| formula | space group | measured | functional | remark | formation energy [eV per atom] |
|---|---|---|---|---|---|
| ZrFe2Sn | Fm-3m | - | HSE06 | doubtful: it includes the strain energy of another functional's geometry | 0.17 |
| SrGa2As2 | P63/mmc | - | r²SCAN+D3(BJ) | doubtful: it includes the strain energy of another functional's geometry | -0.78 |
| Ni$_{2}$TeSe$_{3}$ | R-3m | - | r²SCAN+D3(BJ) | - | -0.28 |
| V$_{2}$Fe$_{3}$Ni$_{3}$ | Pmmm | - | GAM | doubtful: it includes the strain energy of another functional's geometry | -0.03 |
| Ni$_{5}$ZnAl$_{2}$ | Cmmm | - | r²SCAN | - | -0.47 |
| GeS | Pmma | GeS (Pnma): formation enthalpy = -17 kcal/mol (298 K) | LDA | - | -0.26 |
| Cu$_{6}$Ga | R-3m | - | PBEsol | - | -0.04 |
| In2Ga3Al2P7 | R3m | - | SCAN+rVV10 | doubtful: it includes the strain energy of another functional's geometry | -0.46 |